First-principles data

- gaseous CuH(hfac), name: (hexafluoroacetylacetonato)hydridocopper: G0W0@ωB97X-D3(BJ)//ωB97X-D3(BJ) (remark: not checked against measurements) binding energy of occupied level 37 (counted from the highest, with levels of like energy grouped) 33.2 eV, binding energy of occupied level 38 (counted from the highest, with levels of like energy grouped) 38.5 eV